Within HSEsol, the (010) face of W3Ti (space group Immm) (film thickness 4.4 Å) is found to have a work function of 4.8 eV.
Within HSE06 hybrid DFT, the (110) face of InZnAuSc (space group F-43m) (film thickness 9.4 Å) is found to have a work function of 4.2 eV.
A (100) film of BaMgIn3 (about 7 Å thick, with Tl for the outermost In) was studied in DFT-LDA, where its work function equals 3.5 eV.
Within HISS, the (010) surface of WMoGeSi3 (space group Cmcm) (11.9 Å film) is found to have a work function of 4.7 eV.
Within DFT-LDA, the (001) face of CuAg5Au6 (space group Immm) (film thickness 18.2 Å) is found to have a work function of 5.0 eV.
Within WC, the (001) face of Y3Se2S2 (space group C2/m) (film thickness 6.8 Å) is found to have a work function of 3.9 eV.
The (100) face of Tc2P3 (space group C2/m) (film thickness 5.1 Å) was studied in r2SCAN meta-GGA, where its work function equals 5.0 eV.
Within HSE06 hybrid DFT, the (10-11) surface of Rh4Cu (space group R-3m) (9.2 Å film) is found to have a work function of 4.8 eV.
The (100) face of IrRuLa4 (space group Cmmm) (film thickness 14.1 Å) was studied in r²SCAN+SOC, where its work function equals 2.6 eV.
Within r2SCAN meta-GGA, the (110) face of Al2Rh3Mo (space group P4/mmm) (film thickness 6.1 Å) is found to have a work function of 4.7 eV.
A 2D sheet of Sn3NbS8 (space group C2/m) (1 monolayer) was studied in BEEF-vdW (remark: doubtful), where its work function equals 5.9 eV.
Within rVV10, the (0001) face of Al3Co (space group P63/mmc) (film thickness 3.7 Å) is found to have a work function of 3.9 eV.
Within DFT-LDA, the (010) face of PtNp (space group Cmcm) (film thickness 5.1 Å) is found to have a work function of 3.4 eV.
Within HSE06 hybrid DFT, the (010) face of RuTi3 (space group Cmcm) (film thickness 8.8 Å) is found to have a work function of 4.2 eV.
Within DFT (PBEsol), the (010) face of Al4CuPdY2 (space group Amm2) (film thickness 6.4 Å) is found to have a work function of 4.0 eV.
Within r²SCAN+rVV10, the (110) face of Al5Ni4Ru (space group P4/mmm) (film thickness 4.1 Å) is found to have a work function of 4.9 eV.